* NiS3O9 (space group Cc): r2SCAN+U and HSE06 highest transverse thin-film piezoelectric coefficient e31,f 0.20 C/m2, maximum energy harvesting figure of merit 0.9 GPa
* Be2 F5 Rb1 (space group C2, #5): r2SCAN highest transverse thin-film piezoelectric coefficient e31,f 0.06 C/m2, maximum energy harvesting figure of merit 0.08 GPa
* Au2 Ba1 Ge1 S2 Se2 (space group C2, #5): r2SCAN+rVV10 and r2SCAN highest transverse thin-film piezoelectric coefficient e31,f 0.30 C/m2, maximum energy harvesting figure of merit 0.7 GPa
* In1 S2 Y1 (space group R3m, #160): r2SCAN+rVV10 and r2SCAN highest transverse thin-film piezoelectric coefficient e31,f 0.79 C/m2, maximum energy harvesting figure of merit 1.5 GPa
* Cl1 O4 P1 Sn2 (space group Ama2, #40): r2SCAN highest transverse thin-film piezoelectric coefficient e31,f 0.39 C/m2, maximum energy harvesting figure of merit 0.69 GPa
* Bi3 Cu1 S6 Sr1 (space group Pmc2₁, #26): r2SCAN highest transverse thin-film piezoelectric coefficient e31,f 1.23 C/m2
* Ag1 Al1 Se1 Te1 (space group I2₁2₁2₁, #24): r2SCAN+rVV10 and r2SCAN highest transverse thin-film piezoelectric coefficient e31,f 0.27 C/m2, maximum energy harvesting figure of merit 0.9 GPa
* zinc-blende BePo (space group F-43m): r2SCAN highest transverse thin-film piezoelectric coefficient e31,f 0.31 C/m2, maximum energy harvesting figure of merit 1.1 GPa
* Cr1 F6 In1 Sc1 (space group C2, #5): r2SCAN+U and HSE06 highest transverse thin-film piezoelectric coefficient e31,f 0.35 C/m2, maximum energy harvesting figure of merit 1.2 GPa
* Fe1 Mg1 O8 Se2 (space group I-4m2, #119): r2SCAN+U and HSE06 highest transverse thin-film piezoelectric coefficient e31,f 0.37 C/m2, maximum energy harvesting figure of merit 1.6 GPa
* Sn3W(PO4)6 (space group R3): r2SCAN highest transverse thin-film piezoelectric coefficient e31,f 0.21 C/m2, maximum energy harvesting figure of merit 0.65 GPa
* Ba1 Mn2 O9 P2 (space group C2, #5): r2SCAN+U and HSE06 highest transverse thin-film piezoelectric coefficient e31,f 0.45 C/m2, maximum energy harvesting figure of merit 2.6 GPa